Calculations on Al substituting for Ge in YGe [Pnma] (1 in 16) with DFT-PBEsol yield a substitution energy of 0.9 eV.
With DFT-HSE06, we obtain for the point defect Mo_V in V3Ni [Pm-3n] (1/24 substitution) a substitution energy of 0.4 eV.